Computed values

Q: What does r2SCAN molecular dynamics give for one impact of a neutral 50 eV Ar atom on Si(111), with one H on each top Si atom, after 7.8 exchanges per nm² of H for F (incident along the normal, on a line that passes 1.72 Å from F 1.6 Å above the top and 1.72 Å from Si at the top, slab at 0 K) (remark: one trajectory, not a mean)?
A: The distance of closest approach between the projectile and any F atom is 1.88 Å, the distance of closest approach between the projectile and any Si atom is 1.39 Å, the maximum recoil energy of any Si target atom is 24.11 eV and the maximum recoil energy of any F target atom is 2.13 eV.